DFT results

Calculations on the reaction O-AlMe(OiPr)* + H2O → O-Al(OH)(OiPr)* + CH4 (co-reactant's ligand exchange; following O-H* + AlMe2(OiPr) → O-AlMe(OiPr)* + CH4; the grafted Al is bonded to one O and one OH of the surface) on α-cristobalite SiO2(101) with 4.9 single Si-OH groups per nm² (cell cross-section 1.63 nm² parallel to the surface) with r2SCAN+rVV10 yield a d(Al-O) of the new bond, product of 1.70 Å.
With r2SCAN+rVV10, we obtain for the reaction O-H* + AlCl3 → O-AlCl2* + HCl (first ligand exchange) on hydroxylated α-Al2O3(0001) surface (15.3 bridging OH nm⁻²) (cell cross-section 1.37 nm² parallel to the surface) a d(Al-O) of the new bond, product of 1.78 Å.